Simulation summary

* TaC (tantalum carbide) (P6_3mc), neutral vacant C site (VC) (site 2 of 2), simulation box of 32 atoms: DFT (PBE) D(E) averaged from about 0.4 eV below to about 0.4 eV above EF 0.436 states/eV per atom
* 1T-platinum diselenide (P-3m1), S at the Se position (SSe), substitution level 1/18: rev-vdW-DF2 D(E) averaged from about 0.4 eV below to about 0.4 eV above EF 0.246 states/eV per atom
* GaTi2As3 (P-6m2), Cd at the Ga position (CdGa), substitution level 1/4: MS2 D(E) averaged from about 0.4 eV below to about 0.4 eV above EF 0.489 states/eV per atom
* Ni2YSi2 (I4/mmm), Al at the Si position (AlSi), substitution level 1/10: DFT (PBEsol) D(E) averaged from about 0.4 eV below to about 0.4 eV above EF 0.613 states/eV per atom